Simulation summary

formula & space group & case & method & remark & substitution energy [eV] \\
\hline
AlB2-type HfB2 & P6/mmm & Ni substituting for Hf, 1 in 8 & LDA & doubtful: it includes the strain energy of another functional's geometry & 4.82 \\
ZrPdSi & #62 & tin dopant on a palladium site, substituted fraction x = 1/8 & PBEsol & - & 2.50 \\